DFT-HSE06 run on 4H-carborundum (space group P6₃mc), S on the C site adjacent to a C interstitial, 4H polytype, charge +1, spin 1/2, on the hexagonal site of C, about C1 symmetry, nucleus: C with 4 Si at 1.86 to 1.89 Å, 2.91 Å from the atom with the most spin finished: smallest-magnitude principal value of the ¹³C hyperfine tensor = 19.5 MHz, principal ¹³C hyperfine coupling constant of intermediate magnitude = 19.8 MHz, ¹³C hyperfine principal value Azz (largest in magnitude) = 27.7 MHz, core contribution to A_iso(¹³C) = -2.14 MHz
DFT-HSE06 run on cubic carbon (space group Fd3̄m), O–vacancy pair, charge +1, spin 1/2, about Cs symmetry, nucleus: C with 4 C at 1.53 to 1.55 Å, 2.42 Å from the atom with the most spin, mean of 2 alike, the lower in isotropic coupling's size of 2 such (remark: may be spin-contaminated) finished: smallest-magnitude principal value of the ¹³C hyperfine tensor = 24.7 MHz, principal ¹³C hyperfine coupling constant of intermediate magnitude = 25.1 MHz, ¹³C hyperfine principal value Azz (largest in magnitude) = 38.7 MHz, core contribution to A_iso(¹³C) = -4.42 MHz